Calculated properties

tetragonal AgCd2InS4 in I-42m, on the lattice of AgZn2InS4 by r2SCAN meta-GGA => mean distance to the closest neighbouring atom 2.410 Å, Cd-site bond length averaged over the 4 nearest neighbours 2.437 Å
gamma-AlTi in P4/mmm, -3% uniaxial strain along [001], other dimensions held by r2SCAN meta-GGA => mean distance to the closest neighbouring atom 2.798 Å, minimum first-shell distance around Al 2.798 Å, longest Al–X distance (X = first-shell neighbor) 2.814 Å
orthorhombic O2Ti in Pmn21, on the lattice of HfO2 by r2SCAN meta-GGA => mean distance to the closest neighbouring atom 1.913 Å, Ti-site bond length averaged over the 7 nearest neighbours 2.183 Å
rhombohedral MgPbSeTe in R3m, on the lattice of PbCdSeTe by DFT (PBEsol) => mean distance to the closest neighbouring atom 2.937 Å, Mg-site bond length averaged over the 6 nearest neighbours 2.912 Å
rhombohedral CMgN2 in R-3m, +0.75% shear strain between [11-20] and [1-100] by r2SCAN meta-GGA => mean distance to the closest neighbouring atom 1.466 Å, minimum first-shell distance around C 1.223 Å, longest C–X distance (X = first-shell neighbor) 1.223 Å
wurtz-stannite Ag2CdS4Si, +1.6% biaxial strain in the (010) plane, other dimensions held by HSE06 hybrid DFT => mean distance to the closest neighbouring atom 2.303 Å, minimum first-shell distance around Ag 2.578 Å, longest Ag–X distance (X = first-shell neighbor) 2.618 Å
tetragonal AuMoTi in P4/nmm, on the lattice of TiNbAu by r2SCAN meta-GGA => mean distance to the closest neighbouring atom 2.769 Å, Mo-site bond length averaged over the 14 nearest neighbours 2.998 Å
trigonal AgCdCl3 in P-31m, on the lattice of MgAgCl3 by r2SCAN meta-GGA => mean distance to the closest neighbouring atom 2.491 Å, Cd-site bond length averaged over the 6 nearest neighbours 2.606 Å
trigonal Cd3HgS2Te2 in P3m1, on the lattice of HgZn3S2Te2 by r2SCAN meta-GGA => mean distance to the closest neighbouring atom 2.490 Å, Cd-site bond length averaged over the 4 nearest neighbours 2.542 Å
trigonal S2Se4W3 in P3m1, on the lattice of Pt3S2Se4 by r2SCAN+rVV10 => mean distance to the closest neighbouring atom 2.529 Å, W-site bond length averaged over the 6 nearest neighbours 2.544 Å
orthorhombic BaSSeSn in Pmm2, on the lattice of SrSnSSe by HSE06 hybrid DFT => mean distance to the closest neighbouring atom 2.854 Å, Ba-site bond length averaged over the 6 nearest neighbours 3.075 Å
rhombohedral Al2Ga5P3Sb4 in R3m, +3% biaxial strain in the (0001) plane, other dimensions held by r2SCAN meta-GGA => mean distance to the closest neighbouring atom 2.518 Å, minimum first-shell distance around Ga 2.391 Å, longest Ga–X distance (X = first-shell neighbor) 2.680 Å